The neutral point defect Ta_{Cr} in tetragonal Ta₃Cr (space group P4/mmm, No. 123) (32-atom supercell) was studied in r²SCAN+rVV10, where its mean density of states in a window of roughly ±0.4 eV centred on E_F equals 1.104 states/eV per atom.
rhombohedral Ga₄PAsSb₂ (space group R3m, No. 160) was studied in SCAN+rVV10, where its mean density of states in a window of roughly ±0.4 eV centred on E_F equals 0.044 states/eV per atom.
The (0001) surface of Cr3N2 (space group R-3c) (4.7 Å film) was studied in HSE06 (remark: doubtful: it includes the strain energy of another functional's geometry), where its surface energy σ equals 1.8 J/m^2.
Within HSE06, ZrPtSi2 (space group Cmcm) is found to have a calculated band gap E_g of 0.0 eV.
Within HSE06, the (100) surface of CaAg2Ga (space group Pnma) (11.6 Å film) (remark: doubtful) is found to have a mean density of states in a window of roughly ±0.2 eV centred on E_F of 0.345 states/eV per atom.
the tetragonal TaW₂Mo(1 1 0) surface (space group P4mm, No. 99) (film thickness 9.0 Å) was studied in WC, where its work function φ equals 4.9 eV.
Within r²SCAN+rVV10, the neutral point defect Ruᵢ in trigonal ZrRuI₆ (space group P31m, No. 157) (24-atom supercell) is found to have a largest displacement of a host atom of 1.061 Å.
tetragonal SrAu₂ZnGa (space group I4̄m2, No. 119) was studied in HSE06 (remark: doubtful: it includes the strain energy of another functional's geometry), where its ΔE_f equals -0.5 eV per atom.
Within PBEsol+DMFT, the (001) surface of NiHfAs2 (space group Pnma) (13.0 Å film) is found to have a largest paramagnetic-state d-shell local moment at long times of 0.106 μB, a largest equal-time local magnetic moment of any d shell of 1.011 μB and a quasiparticle mass enhancement of 1.125.
The (100) surface of Au2SnBi (space group Pmmn) (11.0 Å film) was studied in r2SCAN (remark: doubtful), where its mean density of states in a window of roughly ±0.2 eV centred on E_F equals 0.390 states/eV per atom.
Within HSE06, the orthorhombic Pb₂SnS₃(0 1 0) surface (space group Pmmn, No. 59) (film thickness 12.4 Å) is found to have an average distance from each atom to its closest neighbor of 2.696 Å, an extent of the slab's atomic coordinates along the surface normal of 10.51 Å and a minimum nearest-neighbour distance of 2.632 Å.
Cs2CuNiAs2 (space group P1) was studied in MS-PBEl (remark: doubtful: it includes the strain energy of another functional's geometry), where its ΔE_mix vs. C2/m CsCuAs and C2/m CsNiAs equals 9.027 meV atom⁻¹.
Within HISS, the tetragonal La₅Ag₄Al(1 1 0) surface (space group P4/mmm, No. 123) (film thickness 10.6 Å) is found to have a mean density of states in a window of roughly ±0.2 eV centred on E_F of 0.746 states/eV per atom.
Within MS1, the neutral point defect Pt_{As} in hexagonal LaPtAs (space group P6₃/mmc, No. 194) (36-atom host supercell, chemical potentials taken from the elemental phases) (remark: doubtful: it includes the strain energy of another functional's geometry) is found to have a formation energy E_f of 1.2 eV.
the tetragonal Mn₃Co₄Ga(1 0 0) surface (space group I4/mmm, No. 139) (film thickness 7.9 Å) was studied in r²SCAN+rVV10, where its magnetization M equals 2.0 μB/atom.
trigonal Ca₂PbI₆ (space group P3̄1m, No. 162) was studied in rVV10, where its ΔE_f equals -1.7 eV per atom.